Computed values

Calculations on an O atom (bonded to 2 In, 1 Ga and 1 Zn; 3.99 Å from the defect) at interstitial H (charge +1; as a hydroxyl; nearest metals In at 2.5 Å, In at 2.7 Å, In at 2.7 Å, Ga at 2.7 Å and Ga at 2.8 Å) in amorphous InGaZnO₄ with r²SCAN (remark: not checked against measurements; a learned potential made the glass; without the cell's charged background, about 0.2 eV higher per unit of positive charge; with the core hole its sign may differ) yield an initial-state O 1s core-level binding energy shift relative to the O average in the defect-free film of 0.48 eV and a defect-induced initial-state shift in the O 1s binding energy of the same atom of 0.19 eV.